Computed values

- TaNO [No. 12], -0.8% (001) biaxial strain: r2SCAN meta-GGA frequency of the lowest Γ-point optical mode (negative values denote imaginary frequencies) 78.20 cm⁻¹, average high-frequency dielectric constant 6.689, isotropically averaged refractive index n(λ → ∞) 2.586
- In4AlP4Sb [No. 44]: HSE06 hybrid DFT frequency of the lowest Γ-point optical mode (negative values denote imaginary frequencies) 41.61 cm⁻¹
- niobium rhodium germanide NbRhGe [No. 216]: MACE-MPA-0 (machine-learned potential) frequency of the lowest Γ-point optical mode (negative values denote imaginary frequencies) 173.5 cm⁻¹
- Ga5PAsSb3 [No. 160], +1.5% strain along [11-20], no Poisson relaxation: GGA-PBEsol frequency of the lowest Γ-point optical mode (negative values denote imaginary frequencies) 34.75 cm⁻¹